DFT results

tetragonal (P42/nmc) HfO2 co-doped with 12.5 at.% Gd and 12.5 at.% Ta (cation basis) (fully relaxed, single Hf24Gd4Ta4O64 SQS) was studied in r²SCAN+rVV10, where its volume per cation site equals 33.69 Å³.